Calculated properties

Calculations on the gas-phase dissociative ionization e⁻ + GaMe(OMe) → Ga(OMe)⁺ + CH3 + 2 e⁻ with B2GP-PLYP-D3(BJ)//ωB97X-D3(BJ) (remark: not checked against measurements) yield a thermochemical threshold energy at 0 K of 9.93 eV. With ωB97M-V//ωB97X-D3(BJ), we obtain for the gas-phase dissociation GeOF2 → GeF2 + O (remark: not checked against measurements) a bond dissociation energy at 0 K of 2.73 eV. Calculations on a Ga atom (bonded to 4 O; 3.72 Å from the defect) at an O vacancy (charge 0; the missing O was bonded to 2 In and 1 Ga; nearest metals In at 1.7 Å, In at 1.8 Å, Ga at 2.4 Å, In at 3.0 Å and Ga at 3.4 Å) in amorphous In-Ga-Zn oxide (In:Ga:Zn = 3:2:1) with LAK on r2SCAN geometries (remark: such values missed their lab check; a learned potential made the glass; the sign means little, as η is near 1) yield a quadrupole coupling C_Q of ⁷¹Ga of -12.2 MHz. Calculations on the F⁻-assisted hydrolysis of the Si–Si bond in the silicon cluster model Si(OH)3-SiH3 in aqueous solution (plus 3 explicit H2O, etchant conc. 1 M, proceeding associatively on a path other than the lowest found) with r2SCAN-D4/SMD//B3LYP-D4 (remark: this method missed its lab check) yield a Gibbs energy barrier at 25 °C (largest rise from the reactants or any minimum reached first) of 73.1 kJ/mol. Calculations on scandium-doped ZrO2 in the polar Pca2_1 phase, Sc on 6.25% of cation sites with compensating V_O on 1.56% of O sites (ε = -1% (biaxial), (001) film, Zr30Sc2O63 SQS supercell, uniform P reversal along the tetragonal-mediated path) with r²SCAN (remark: not checked against measurements) yield a switching barrier of 31.8 meV per formula unit, an energy of the reversed state relative to the start, with the dopants left in place of 4.6 meV per formula unit and a spontaneous polarization (half the charge switched along c) of 51.2 μC/cm². With r2SCAN+rVV10, we obtain for SiMe3Cl adsorbed on hydroxylated monoclinic HfO2(-111), with 2.3 terminal OH and 2.3 bridging OH per nm² (molecular adsorbate, areal density 0.76 nm⁻²) (remark: not checked against measurements; at best metastable, as a reacted form is lower in r2SCAN+rVV10) an adsorption energy (negative if bound) of -0.85 eV. Calculations on the reaction Ru(tmm)(CO)3 → Ru(tmm)(CO)2* + CO (Ru(tmm)(CO)3 = tricarbonyl(trimethylenemethane)ruthenium) at a full inhibitor layer of butyltrihydroxysilane (bound by Si(nBu)(OH)3 + NH2* → SiC4H11O3* + NH3; 3.4 per nm²) on a-Si3N4 slab terminated by NH2 (4.3 nm⁻²) and NH (4.3 nm⁻²) (10 Pa gas pressure, 1.16 nm² cell) with transition-state theory on ωB97M-V//r2SCAN+rVV10 (remark: not checked against measurements; from a constrained structure, not a true saddle; its edge-sharing tetrahedra may be unusually reactive; one patch of a glass that a learned potential made; the final products' energy is unknown; the slab has a lower form; with estimated vibrations) yield a log10 of the net rate per site in s⁻¹, ignoring competing reactions (150 °C) of -42.1, a log10 of the net rate per site in s⁻¹, ignoring competing reactions (250 °C) of -34.1 and a log10 of the net rate per site in s⁻¹, ignoring competing reactions (350 °C) of -28.6. With RPBE, we obtain for a Σ25 (430)/[001] symmetric tilt boundary in fcc aluminum (remark: not checked against measurements) a work of separation of 1.51 J/m². Calculations on an O atom (neighbours Zn at 1.93 Å (which has 3 O), Zn at 1.98 Å (4 O), Zn at 2.07 Å (5 O), In at 2.41 Å (6 O); 4.96 Å from the defect) at an O vacancy holding one H (charge 0; as H on metal; the missing O was bonded to 3 In and 1 Ga; nearest metals Ga at 1.9 Å, In at 2.6 Å, In at 2.6 Å, In at 3.2 Å and Ga at 3.2 Å) in amorphous InGaZnO4 of low density (5.53 g/cm³) with r²SCAN (remark: not checked against measurements; a learned potential made the glass; this form is never the stable one in HSE06) yield an isotropic ¹⁷O hyperfine coupling of -24.6 MHz, a principal ¹⁷O hyperfine value (smallest in size) of -10.0 MHz, a principal ¹⁷O hyperfine value (middle in size) of -10.2 MHz and a principal ¹⁷O hyperfine value (largest in size) of -53.5 MHz. Calculations on a free pair of neutral strontium and cesium atoms (lowest state found, referenced to the free atoms) with scalar-relativistic PBE0 (remark: not checked against measurements) yield an interaction energy (0.35 Å apart) of 8150.6 eV, an interaction energy (0.4 Å apart) of 5583.3 eV, an interaction energy (0.45 Å apart) of 3989.9 eV, an interaction energy (0.5 Å apart) of 2962.8 eV, an interaction energy (0.6 Å apart) of 1728.1 eV and an interaction energy (0.7 Å apart) of 1025.1 eV. With r2SCAN ΔSCF on r2SCAN+rVV10 geometries, we obtain for an N atom (in a molecule with no bond to the surface; bonded to H, C and N; donating an H bond to O) of intact adsorbed 1,2,4-triazole on α-cristobalite SiO2(101) with 4.9 single silanols per nm² (coverage 0.61 per nm²) (remark: its lab check passed, but had no case like this) a core-level N 1s binding energy (from the vacuum level of the adsorbate-free surface, calibrated to one measured line) of 407.58 eV. With HSE06, we obtain for interstitial molecular H2 in amorphous gallium zinc oxide (Ga:Zn = 5:1) (E_F = E_CBM, with respect to H2(g)) (remark: a learned potential made the glass; not checked against measurements) a standard deviation over sites beside voids of the formation energy (charge 0, where H2 stays whole) of 0.13 eV. With r2SCAN+rVV10, we obtain for diffusion of the Si vacancy along the coincidence interface of tetragonal MoSi2(110) with two sheets of graphene (matched at 4:13 surface cells, rotated by 13.9°, graphene strained by 2.1% and 1.8%) (remark: the same calculation in r2SCAN missed its lab check; an idealized interface) a segregation energy from the same defect in bulk MoSi2 (negative if bound) of -1.73 eV. With B2GP-PLYP-D3(BJ)//ωB97X-D3(BJ), we obtain for gaseous Mo(NCMe) (name: (acetonitrile)molybdenum) (remark: not checked against measurements) a vertical ionization energy of 7.12 eV, an adiabatic ionization energy (the cation is rearranged) of 5.51 eV and a vertical electron affinity of 0.55 eV. Calculations on the reaction Hf(NO3)4 → HfN3O9* + NO3* (in which further bonds part too) on bare TiN(100) surface (10 Pa gas pressure, 1.16 nm² cell) with transition-state theory on r2SCAN+rVV10 (remark: this method missed its lab check on sticking probabilities; a lower, reacted state exists; an upper limit; no saddle was found; other bonds change too; the adsorbed molecule has a nearly broken bond) yield a log10 of the net rate per site in s⁻¹, ignoring competing reactions (150 °C) of 4.1, a log10 of the net rate per site in s⁻¹, ignoring competing reactions (250 °C) of 4.0, a log10 of the net rate per site in s⁻¹, ignoring competing reactions (350 °C) of 4.0 and a log10 of the net rate per site in s⁻¹, ignoring competing reactions (450 °C) of 4.0. Calculations on a normal near-interfacial Ge-Ge bond in a nitrided-GeO2-on-Ge structure ((001) orientation) (1.1 Å into the Ge from interface 2, total charge 0, reaction: among the atoms of Ge-Ge + HF, a step that breaks Ge-Ge and F-H and forms Ge-H, Ge-H and Ge-F) with RPBE + transition-state theory with a kT/h prefactor (remark: one path at one site in one model; a more direct path may be much lower; not checked against measurements) yield a log10 of the zero-point-corrected forward rate per second (at 125 °C) of -6.3, a log10 of the zero-point-corrected forward rate per second (at 400 °C) of 1.8, a log10 of the zero-point-corrected reverse rate per second (at 125 °C) of 1.3 and a log10 of the zero-point-corrected reverse rate per second (at 400 °C) of 6.3. With scalar-relativistic Hartree-Fock, we obtain for a free pair of neutral carbon and lead atoms (lowest state found, head-on (180° c.m. scattering), c.m. energies) (remark: not checked against measurements) a distance of closest approach (at 300 eV) of 0.678 Å, a distance of closest approach (at 1000 eV) of 0.4653 Å and a distance of closest approach (at 3000 eV) of 0.3075 Å. Calculations on the gas-phase reaction Al(N(CH3)2)2(dmap) → Al(CH3N(CH3)CH2CH(CH2)O)(N(CH3)2) + HN(CH3)2 (dmap: 1-dimethylamino-2-propoxide) with optB88-vdW//PBE0-D3(BJ) (remark: not checked against measurements) yield a reaction enthalpy at 298 K of 204.6 kJ/mol. With PBEsol + Boltzmann transport with a constant mean free path, we obtain for LaPtSi2 (Cmcm) (r²SCAN meta-GGA geometry, axes labelled b, a, c from longest to shortest) (remark: the same calculation in r2SCAN missed its lab check; so anisotropic that a polycrystal's value can lie far from the mean) an ordinary weak-field Hall coefficient at 295 K (negative if electron-like) (field along a) of 4.43 ×10⁻¹⁰ m³/C, an ordinary weak-field Hall coefficient at 295 K (negative if electron-like) (field along b) of 2.42 ×10⁻¹⁰ m³/C, an ordinary weak-field Hall coefficient at 295 K (negative if electron-like) (field along c) of 4.70 ×10⁻¹⁰ m³/C and an ordinary weak-field Hall coefficient at 295 K (negative if electron-like) (averaged over directions) of 3.85 ×10⁻¹⁰ m³/C. Calculations on Cl-atom loss on electron ionization of gaseous CF2ClCF2Cl (products: CF2ClCF2⁺ + Cl + 2 e⁻) (parent molecule: 1,2-dichlorotetrafluoroethane) with ωB97M-V//ωB97X-D3(BJ) yield a thermochemical threshold energy at 0 K of 12.46 eV. With ωB97M-V//ωB97X-D3(BJ), we obtain for an intermediate of the gas-phase ligand exchange Zn(C2H5)2 + Al(CH3)3 → Zn(C2H5)(CH3) + Al(C2H5)(CH3)2 (singlet, with both the old and the new bonds, off the path) (remark: not checked against measurements) an enthalpy at 298 K relative to the separated reactants of -49.3 kJ/mol. Calculations on the reaction AlH2(Cp)* → AlH2* + (Cp)* on Al/Rh-terminated RhAl(110) with optB88-vdW//rev-vdW-DF2 (remark: this method puts whole depositions too far uphill) yield a reaction energy (each species adsorbed separately) of 0.06 eV. Calculations on the reaction HfCp(NMe2)3 → Hf(C5H5)(NMe2)2* + NMe2* (HfCp(NMe2)3 = (cyclopentadienyl)tris(dimethylamido)hafnium) at a full inhibitor layer of ethanol (bound by EtOH → C2H5O* + ½ H2; 4.7 per nm²), less one molecule per cell, on bare Cu(111) (1.48 nm² cell, gas at 10 Pa) with transition-state theory on r2SCAN+rVV10 (remark: not checked against measurements; a product has no bond to the surface, and might desorb; an unconfirmed saddle; includes a rearrangement of the surface; the inhibitors move aside, over an unknown barrier; the product can fall back, so it assumes a further step that takes 1 s; with estimated vibrations) yield a log10 of the net rate per site in s⁻¹, ignoring competing reactions (150 °C) of -6.4, a log10 of the net rate per site in s⁻¹, ignoring competing reactions (250 °C) of -8.5 and a log10 of the net rate per site in s⁻¹, ignoring competing reactions (350 °C) of -9.9. With r2SCAN on r2SCAN+rVV10 geometries, we obtain for an O atom (bonded to C, and to Si of the surface) of intact adsorbed CF3COOH on adsorbate-free Si(100) with buckled Si-Si dimers in a p(2×2) arrangement (at a coverage of 0.85/nm²) (remark: at best metastable, as a reacted form is lower) a Bader charge of O (ground state) of -1.33 e, a Bader charge of O (with the core hole, counting its charge) of -0.79 e and an adsorbate's gain of Bader electrons with the core hole (which overstates the charge transfer) of 0.32. Calculations on As on Si's site next to interstitial O in 4H-SiC (P63mc) (4H polytype, charge 0, spin 1/2, on the quasi-cubic site of Si, about C1 symmetry) with HSE06 (remark: this charge is never the stable one; probably depends on the cell's size) yield a net spin on all the As atoms of 0.01 electrons, a net spin on all the C atoms of 0.29 electrons, a net spin on all the O atoms of 0.01 electrons and a net spin on all the Si atoms of 0.69 electrons. Calculations on SiCl2CH3(ads) → SiClCH3(ads) + Cl(ads) on Si-terminated IrSi(011) (axes b < a < c) with RPBE//rev-vdW-DF2 (remark: not checked against measurements) yield a reaction energy (each species adsorbed separately) of -0.64 eV. Calculations on Si-terminated PtSi(011) slab (axes b < a < c) carrying adsorbed CHCHCHCHCCH with rev-vdW-DF2 yield a shortest bond from adsorbate C to surface Si of 1.87 Å and a longest C-C bond length within the adsorbate of 1.52 Å. With transition-state theory on HSE06-D3(BJ)//r2SCAN+rVV10, we obtain for the reaction Ge2H6(g) + H* → GeH3* + GeH4(g) (exchange with a surface group; the two bonds swap partners) at a surface Si atom on H-covered Si(001)-(2×1) whose reaction site has one P atom directly underneath (slab model with a 2.36 nm² lateral cell) (remark: not checked against measurements; a lower path may exist; its electronic state is in doubt) a log10 of the rate of crossing the barrier in s⁻¹ (from the gas at 1 Torr, per free site, 400 °C) of -8.2, a log10 of the rate of crossing the barrier in s⁻¹ (from the gas at 1 Torr, per free site, 600 °C) of -5.5, a log10 of the rate of crossing the barrier in s⁻¹ (from the gas at 1 Torr, per free site, 800 °C) of -3.8, a log10 of the rate of crossing the barrier in s⁻¹ (from the gas at 1 Torr, per free site, 1000 °C) of -2.6, a log10 of the rate constant of crossing the barrier in s⁻¹ (from the adsorbed state, 400 °C) of -0.8 and a log10 of the rate constant of crossing the barrier in s⁻¹ (from the adsorbed state, 600 °C) of 2.6. Calculations on interstitial tungsten (W_i) in zinc-blende ZnSe with r2SCAN with HSE06 band edges (remark: a lower state may be missing; spin-orbit coupling matters here, and is left out; less sure for a partly filled d or f shell; the host's gap may be too narrow) yield a transition level above valence band (+2/+1) of 1.44 eV, a transition level below conduction band (+2/+1) of 0.98 eV, a transition level above valence band (+1/0) of 2.17 eV and a transition level below conduction band (+1/0) of 0.26 eV. With LAK + Boltzmann transport with a constant mean free path, we obtain for KZrS2 (R-3m) (r2SCAN structure) (remark: the same calculation in r2SCAN missed its lab check; the lattice has imaginary phonons at 295 K in one or more functionals; so anisotropic that a polycrystal's value can lie far from the mean) an ordinary weak-field Hall coefficient at 295 K (negative if electron-like) (field along a) of -3.31 ×10⁻¹⁰ m³/C, an ordinary weak-field Hall coefficient at 295 K (negative if electron-like) (field along c) of -4.33 ×10⁻¹⁰ m³/C and an ordinary weak-field Hall coefficient at 295 K (negative if electron-like) (averaged over directions) of -3.65 ×10⁻¹⁰ m³/C. Calculations on interstitial Ir in zinc-blende GaAs (F-43m) (net spin 1 μB at charge 0 and 0 μB at charge -1) with HSE06 yield a transition level above valence band (0/-1) of 1.05 eV and a transition level below conduction band (0/-1) of 0.30 eV. With HSE06, we obtain for Al on Ta's site in a stack of monoclinic HfO2(001) between TaC(001) electrodes (interface 1, electrode-side interfacial plane, coordination 5 C + 1 O, 7.5×10^13 cm^-2) (remark: one site in one model; includes another atom's leaving its site; another form of the defect shifts it differently; only its sign was checked against measurements) a shift of the electron barrier (positive if the effective work function rises) of 0.26 eV.